Task: estimate the DFT (r2SCAN) result for a (100) film of Ag₈Ge (about 9 Å thick, with Au for the outermost Ag).
Answer: work function 4.90 eV